DFT results

Within r2SCAN, Cu₄CaP₂ [R-3m, No. 166] ((0001) plane strained biaxially by -0.5%) is found to have a frequency of the lowest Γ-point optical mode (negative values denote imaginary frequencies) of 84.98 cm⁻¹. MgHg4STe4 [I-4m2] (+1.5% biaxial strain in the (001) plane) was studied in r2SCAN, where its volume equals 33.4 Å³/atom. MoN2 [P63/mmc] (+2.4% uniaxial strain along [11-20]) was studied in DD-RSH-CAM, where its computed direct gap Eg,dir equals 1.348 eV. Within r2SCAN, ZnMnLa₂N [P4/mmm, No. 123] is found to have a volume of 21.3 Å³/atom.